At the LAK on r²SCAN geometries level, bulk BP (F-43m) in which Cd substitutes for 6.25% of the B (N_Cd = 2.7×10²¹ cm⁻³) (periodic neutral impurities, r2SCAN lattice of the undoped host, spin-orbit coupling neglected) (remark: not checked against measurements; its carriers are neither clearly free nor bound; the valence band edge is ill-defined) shows a calculated mean energy of the impurity band in the gap (above the valence band edge) of 0.25 eV, a calculated bottom of the impurity band in the gap (above the valence band edge) of -0.16 eV, a calculated top of the impurity band in the gap (above the valence band edge) of 0.78 eV, a filling of the impurity band in the gap of 59 %, a share on Cd of the impurity band in the gap of 15 % and a share on Cd's neighbors of the impurity band in the gap of 34 %. At the HSE06 on r²SCAN geometries level, heavily sulfur-doped 3C-SiC (F-43m, doping concentration 3.0×10²¹ cm⁻³, 6.25% Si-site substitution) (periodic doping, neutral charge state, lattice vectors held at pristine r2SCAN values, 3m symmetry at the dopant, SOC off) (remark: not checked against measurements; another form is close in energy, and other methods may prefer it) shows a calculated mean energy of the impurity band in the gap (above the valence band edge) of 1.45 eV, a calculated bottom of the impurity band in the gap (above the valence band edge) of 1.05 eV, a calculated top of the impurity band in the gap (above the valence band edge) of 1.53 eV, a filling of the impurity band in the gap of 100 %, a share on S of the impurity band in the gap of 24 % and a share on S's neighbors of the impurity band in the gap of 39 %. At the r²SCAN level, 4H-SiC:S (P63mc, [S] = 3.0×10²¹ cm⁻³, 6.25% of C sites) (neutral dopants periodically arranged on hexagonal sites (4 Si neighbors, symmetry 3m), undoped lattice constants from r2SCAN, SOC omitted) (remark: not checked against measurements; the structure may be peculiar to so small a cell; another form is close in energy, and other methods may prefer it) shows a calculated mean energy of the impurity band in the gap (above the valence band edge) of 1.33 eV, a calculated bottom of the impurity band in the gap (above the valence band edge) of 0.22 eV, a calculated top of the impurity band in the gap (above the valence band edge) of 1.89 eV, a filling of the impurity band in the gap of 100 %, a share on S of the impurity band in the gap of 8 % and a share on S's neighbors of the impurity band in the gap of 38 %. According to HSE06 on r²SCAN geometries, bulk SiGe (F-43m) in which O substitutes for 6.25% of the Si (N_O = 1.5×10²¹ cm⁻³) (ordered alloy, periodic array of neutral dopants, at the undoped r2SCAN lattice, site symmetry mm2, no spin-orbit coupling) (remark: not checked against measurements; the host is distorted throughout the cell; another form is close in energy, and other methods may prefer it) has a calculated mean energy of the impurity band in the gap (above the valence band edge) of 0.94 eV, a calculated bottom of the impurity band in the gap (above the valence band edge) of 0.76 eV, a calculated top of the impurity band in the gap (above the valence band edge) of 1.20 eV, a filling of the impurity band in the gap of 0.0 %, a share on O of the impurity band in the gap of 5 % and a share on O's neighbors of the impurity band in the gap of 49 %. At the r²SCAN level, In2O3 (Ia-3) with B on 6.25% of the In sites (1.9×10²¹ cm⁻³) (periodic array of neutral dopants, site beside 6 O, at the undoped r2SCAN lattice, site symmetry 1, no spin-orbit coupling) (remark: not checked against measurements; another form is close in energy, and other methods may prefer it) shows a calculated mean energy of the impurity band in the gap (above the valence band edge) of 0.19 eV, a calculated bottom of the impurity band in the gap (above the valence band edge) of 0.02 eV, a calculated top of the impurity band in the gap (above the valence band edge) of 0.33 eV, a filling of the impurity band in the gap of 100 %, a share on B of the impurity band in the gap of 0.0 % and a share on B's neighbors of the impurity band in the gap of 60 %. At the HSE06 on r²SCAN geometries level, rhombohedral InGaZnO4 (R3m) with P substituting for 11.1% of the In (1.4×10²¹ dopants per cm³) (crystal with separate Ga and Zn layers, neutral dopants in a periodic supercell, undoped r2SCAN lattice parameters, C_s site symmetry, without SOC) (remark: not checked against measurements; another form is close in energy, and other methods may prefer it) shows a calculated mean energy of the impurity band in the gap (above the valence band edge) of 1.53 eV, a calculated bottom of the impurity band in the gap (above the valence band edge) of 1.33 eV, a calculated top of the impurity band in the gap (above the valence band edge) of 1.58 eV, a filling of the impurity band in the gap of 100 %, a share on P of the impurity band in the gap of 36 % and a share on P's neighbors of the impurity band in the gap of 50 %.